Simulation summary

compound	space group	system	method	remark	result
CCoZr	P-62m	(10-10) facet, film thickness 20.6 Å	PBEsol	-	surface energy γ 2.55 J m⁻²
ScAu4	I4/m	-	WC	-	computed bandgap 0.00 eV
Zr2Nb2CN	P4mm	neutral Zr vacancy (next to 1 N), 24-atom cell	r2SCAN	-	D(E) averaged from about 0.4 eV below to about 0.4 eV above E_F 0.716 states/eV per atom
Os2PuSi2	I4/mmm	(100) facet, film thickness 4.1 Å	r2SCAN	doubtful	magnetic moment 0.74 μ_B/atom
Cl4K2O2Os	I4/mmm	Te incorporated on the Cl sublattice, on 1 of 16 sublattice sites	PBEsol	-	net spin magnetisation per cell 1 μ_B; highest spin moment of any atom 0.345 μ_B
Al5Ni2	C2/c	-	PET-OMat-S (machine-learned potential)	-	Hill-averaged shear modulus G_H 44.87 GPa; VRH-averaged elastic modulus E 118.3 GPa; Poisson's ratio ν_H in the Hill approximation 0.318; longitudinal acoustic velocity (polycrystalline average) 6.375 km s⁻¹; v_t (polycrystal) 3.294 km s⁻¹; Debye characteristic temperature from elastic data 450.5 K
SSeZr	P2/m	2D sheet, number of layers: 4	PET-OMat-S+D3(BJ) (machine-learned potential)	-	cleavage energy 0.45 J m⁻²
ordered Sr0.5Ca0.5Si2	I-4m2	-	MACE-MPA-0 (machine-learned potential)	-	heat of formation -0.36 eV per atom
Pb4CdS5	I4/m	(100) surface, 9.2 Å film	HISS	-	computed minimum direct band gap 2.404 eV
NiO4V	Imma	Sn incorporated on the vanadium sublattice, on 1 of 6 sublattice sites	HSE06	doubtful	computed largest gap near E_F 0.200 eV; computed E_LUMO − E_HOMO 0.000 eV; net spin magnetisation per cell 1 μ_B; highest spin moment of any atom 0.941 μ_B
Sn2GeSi	Ama2	neutral Si-on-Ge antisite, 32-atom cell, from the pure elements	r2SCAN	-	E_form 0.17 eV
Ga2N2TaTi3	P3m1	-	PBEsol	-	D(E) averaged from about 0.4 eV below to about 0.4 eV above E_F 0.441 states/eV per atom